## LN-type SnZnO3
a model fitted to full electron-phonon transport (PBEsol, on bands fitted to HSE06's) results
best power factor with electrons, as a mean over directions, by a model fitted to full matrix elements: 3.2 μW/(cm K²)

## Cd3Se2S [No. 9]
a model fitted to full electron-phonon transport (PBEsol, on bands fitted to HSE06's) results
best power factor with electrons, as a mean over directions, by a model fitted to full matrix elements: 5.3 μW/(cm K²)